Calculated properties

Q: What does r2SCAN+rVV10 give for C16H18Cl2O2Sn (space group P-1)?
A: The energy above hull is 177 meV/atom, the cohesive energy is 4.74 eV/atom, the density is 1.73 g/cm³ and the formation energy with spin-orbit coupling is -0.201 eV/atom.

Task: estimate the DFT (r2SCAN) result for SrHgO₂ (space group R3̄m).
Answer: bulk modulus 63 GPa

Task: estimate the DFT (r2SCAN) result for TlPd(SO₄)₂ (space group P1̄).
Answer: distance to the next valence band of its spin 0.39 eV

Q: What does DFT (r2SCAN) give for PbCr5S8 (space group C2/m)?
A: The formation energy is -0.99 eV per atom.

Task: estimate the DFT (r2SCAN) result for DyCu₄Al₈ (space group I4/mmm).
Answer: colour CIELAB (L*) 84, colour CIELAB (a*) 0.00, colour CIELAB (b*) -1 and colour CIELAB (C*) 1

Q: What does DFT (r2SCAN) give for triiron silicide (space group Pm3̄m)?
A: The log moment slope with log volume is 0.76 and the hydrostatic bulk modulus is 174 GPa.

Task: estimate the r2SCAN+rVV10 result for TaOI₂Cl (space group C2/m).
Answer: energy above hull 11 meV/atom, cohesive energy 4.61 eV/atom, density 5.71 g/cm³ and formation energy with spin-orbit coupling -1.519 eV/atom

Task: estimate the r2SCAN+U result for Ba2FeV2O8(OH) (space group P21/m).
Answer: nearest neighbours (O–H) 0.98 Å, nearest neighbours (V–O) 1.67 Å, nearest neighbours (Fe–O) 2.00 Å and nearest neighbours (Ba–O) 2.71 Å